First-principles data

Formula, Space group, Case, Functional, Remark, Result
rock-salt LuBi, Fm-3m, -, DFT-PBEsol, without LO-TO splitting, highest optical phonon frequency at Γ 120 cm^-1
ZrHf3S4Se4, P3m1, +2.4% biaxial strain in the (0001) plane, HSE06@PBE, -, calculated electronic band gap 1.53 eV
AlGaAs2, Cm, -, PW91, -, hole effective mass mh* harmonically averaged over directions 0.160 m_e
AlB5P6, Amm2, at 1 GPa, PBE+D3(BJ), -, average volume per atom 15.8 Å³ per atom
Cu5Ag3O4, Cm, "+1.6% uniaxial strain along [001], other dimensions held", DFT-PBEsol, doubtful: the gap is so narrow that the bands may be inverted, hole effective mass mh* harmonically averaged over directions 0.525 m_e
AlNi2As, Pmc21, -3% biaxial strain in the (010) plane, DFT-PBE, -, average volume per atom 13.3 Å³ per atom
In2Ba3O5Cl2, I4/mmm, -, PET-OMAD-S (machine-learned potential), without LO-TO splitting, highest optical phonon frequency at Γ 687 cm^-1
AlIn2As3, I-4m2, -, PBE0@PBE, -, calculated lowest direct bandgap 1.491 eV